First-principles data

r²SCAN+rVV10 with HSE06 band edges predicts that tetragonal VNi3(101) on a hexagonal ZnO(10-10) substrate (remark: this method failed a lab check: a barrier's change between two metals on one substrate) has an electron barrier of -0.443 eV and a hole barrier of 2.96 eV.